{"compound": "Ti₂PtAu", "space_group": "#123", "method": "MS-PBEl", "calculated bandgap [eV]": 0.00}
{"compound": "Ag₄S₃O₃", "space_group": "#1", "system": "+2% biaxial strain in the (100) plane", "method": "evGW0@r²SCAN", "remark": "doubtful", "calculated bandgap [eV]": 0.47}
{"compound": "Rb3CuI2", "space_group": "Immm", "method": "DFT (r2SCAN)", "calculated bandgap [eV]": 2.62}
{"compound": "Au2ZrAl", "space_group": "P4/mmm", "method": "hybrid DFT (HSE06)", "calculated bandgap [eV]": 0.00}